Computed values

r2SCAN with HSE06 band edges gives an Al substitutional on Mg (Al_Mg) in wadsleyite (Mg2SiO4) [Imma] (site 8g at 0.25 0.63 0.25, in the growth that favours it most) (remark: further charges may be stable) a formation energy with Fermi level at valence band top (charge +1) of -3.54 eV.
r2SCAN with HSE06 band edges predicts that a W substitutional on Sb (W_Sb) in GaMg2SbN4 [Pmn2_1] (in equilibrium with the phases into which the crystal would decompose) (remark: further charges may be stable) has a formation energy with Fermi level at valence band top (charge +1) of -0.87 eV and a formation energy with Fermi level at valence band top (charge 0) of 1.73 eV.
r2SCAN with HSE06 band edges predicts that a N substitutional on O (N_O) in TiHf7O16 [P1] (site 1a at 0.88 0.13 0.76, in the growth that favours it most) has a formation energy with Fermi level at valence band top (charge +2) of 0.03 eV, a formation energy with Fermi level at valence band top (charge 0) of 3.08 eV and a formation energy with Fermi level at valence band top (charge -1) of 4.54 eV.
r2SCAN with HSE06 band edges predicts that S on N's site in Sr2NF [Fd-3m] (in the growth that favours it most) (remark: further charges may be stable) has a formation energy with Fermi level at valence band top (charge +1) of -0.60 eV.
r2SCAN with HSE06 band edges predicts that a W substitutional on Hf (W_Hf) in HfO2 [Pca2_1] (in the growth that favours it most) (remark: further charges may be stable) has a formation energy with Fermi level at valence band top (charge +2) of -5.32 eV, a formation energy with Fermi level at valence band top (charge +1) of -2.21 eV, a formation energy with Fermi level at valence band top (charge 0) of 1.26 eV, a formation energy with Fermi level at valence band top (charge -1) of 6.07 eV, a formation energy with Fermi level at valence band top (charge -2) of 11.09 eV and a formation energy with Fermi level at valence band top (charge -3) of 16.09 eV.
r2SCAN with HSE06 band edges predicts that Co on Ag's site in Ag2O3 [Fdd2] (in equilibrium with the phases into which the crystal would decompose) (remark: further charges may be stable) has a formation energy with Fermi level at valence band top (charge +2) of 0.24 eV and a formation energy with Fermi level at valence band top (charge +1) of -0.04 eV.
r2SCAN with HSE06 band edges gives a vanadium substitutional on In in InN (in equilibrium with the phases into which the crystal would decompose) (remark: further charges may be stable; Its formation energy is below zero at every Fermi level, so either the crystal takes up this defect in bulk, or a competing phase that would limit it isn't listed) a formation energy with Fermi level at valence band top (charge 0) of -0.71 eV.
r2SCAN+rVV10 with HSE06 band edges gives a Sb interstitial (Sb_i) in hexagonal antiperovskite Ba3SbN [P6_3/mmc] (in the growth that favours it most) a formation energy with Fermi level at valence band top (charge +3) of 2.92 eV and a formation energy with Fermi level at valence band top (charge +2) of 2.83 eV.
r2SCAN with HSE06 band edges gives a K interstitial (K_i) in K2TeO3 [P-3] (in the growth that favours it most) a formation energy with Fermi level at valence band top (charge +1) of -1.25 eV.
r2SCAN with HSE06 band edges predicts that Fe on Sn's site in In2SnO5 [Cmcm] (in the growth that favours it most) (remark: further charges may be stable) has a formation energy with Fermi level at valence band top (charge +3) of 0.06 eV, a formation energy with Fermi level at valence band top (charge +2) of 0.61 eV and a formation energy with Fermi level at valence band top (charge +1) of -0.23 eV.
r2SCAN with HSE06 band edges gives an Al substitutional on Sn (Al_Sn) in orthorhombic perovskite SnSrO3 [Pnma] (in the growth that favours it most) a formation energy with Fermi level at valence band top (charge 0) of 1.80 eV.
r2SCAN with HSE06 band edges predicts that a P substitutional on S (P_S) in antifluorite Na2S [Fm-3m] (in the growth that favours it most) has a formation energy with Fermi level at valence band top (charge +3) of 0.19 eV.